r2SCAN+rVV10 run on single Ta atom on free-standing 1H-MoS2 monolayer with a double O_S substitution at one S column, at the energy maximum along the penetration reaction coordinate finished: minimum Ta–Mo separation = 2.52 Å, structural deformation energy of the sheet = 8.44 eV